First-principles data

- Y<sub>2</sub>SCl<sub>4</sub> (C2/c): r2SCAN mean atoms-in-molecules (AIM) charge on Y 2.16 e, mean atoms-in-molecules (AIM) charge on S -1.29 e, mean atoms-in-molecules (AIM) charge on Cl -0.76 e
- WFr<sub>3</sub>H<sub>7</sub> (Fmm2): r2SCAN shear modulus G 8.9 GPa, elastic modulus 23.4 GPa, Poisson's ratio 0.31, crystal density 6.47 g/cm^3, inverse volume compressibility 20.4 GPa, universal elastic anisotropy index 0.07
- Ge4Te3Se (P2/c): r2SCAN+rVV10 mean atoms-in-molecules (AIM) charge on Ge 0.49 e, mean atoms-in-molecules (AIM) charge on Te -0.42 e, mean atoms-in-molecules (AIM) charge on Se -0.69 e
- PuBr<sub>5</sub>Cl (Cm): r2SCAN+rVV10 ⟨V<sub>Bader</sub>⟩(Pu) 18.7 Å3, ⟨V<sub>Bader</sub>⟩(Br) 36.0 Å3, ⟨V<sub>Bader</sub>⟩(Cl) 29.9 Å3